DFT results

HSE06 run on Ba₃Au₂Ge₄ (001) (#12), 9.0 Å thick film (remark: doubtful: it includes the strain energy of another functional's geometry) finished: surface formation energy = 0.74 J/m2
LDA run on GaAl3As3Sb (P3m1), (11-20) surface, 4.1 Å film (remark: doubtful: it includes the strain energy of another functional's geometry) finished: surface formation energy = 0.66 J/m2
PBEsol run on Mo₈Ru (110) (#139), 6.6 Å thick film finished: surface formation energy = 3.25 J/m2
r2SCAN run on Au₃InSb₂ (110) (#139), 8.4 Å thick film finished: surface formation energy = 0.41 J/m2
HSE06 run on Ti₄W (010) (#11), 6.9 Å thick film (remark: doubtful: it includes the strain energy of another functional's geometry) finished: surface formation energy = 2.29 J/m2
HSE06 run on Sc₄FeTe (001) (#15), 10.1 Å thick film (remark: doubtful: it includes the strain energy of another functional's geometry) finished: surface formation energy = 1.35 J/m2
HSE06 run on W₂GeSi₃ (010) (#11), 9.1 Å thick film (remark: doubtful: it includes the strain energy of another functional's geometry) finished: surface formation energy = 2.45 J/m2
LDA run on RbKMgH₄ (100) (#107), 10.1 Å thick film (remark: doubtful: it includes the strain energy of another functional's geometry) finished: surface formation energy = 0.48 J/m2
PBEsol run on YbCuAs₂ (100) (#129), 3.9 Å thick film finished: surface formation energy = 0.99 J/m2
LAK run on InAl2P2Sb (I-4m2), (100) surface, 8.2 Å film (remark: doubtful: it includes the strain energy of another functional's geometry) finished: surface formation energy = 0.74 J/m2
HISS run on BaZnBiSb (100) (#139), 4.5 Å thick film (remark: doubtful: it includes the strain energy of another functional's geometry) finished: surface formation energy = 0.43 J/m2
HSE06 run on MnFeGe (010) (#59), 7.5 Å thick film (remark: doubtful: it includes the strain energy of another functional's geometry) finished: surface formation energy = 1.24 J/m2
r2SCAN run on V4C3 (R-3m), (11-20) surface, 5.8 Å film finished: surface formation energy = 3.40 J/m2
PET-OMat-S (machine-learned potential) run on PdAu2Sn4 (C2/m), (010) surface, 10.4 Å film finished: surface formation energy = 0.66 J/m2
GAM run on TiNbRu₂ (110) (#123), 10.8 Å thick film (remark: doubtful: it includes the strain energy of another functional's geometry) finished: surface formation energy = 2.69 J/m2
PBEsol run on Ra₂LaOsO₆ (110) (#225), 9.1 Å thick film (remark: not the ground state; doubtful) finished: surface formation energy = 1.13 J/m2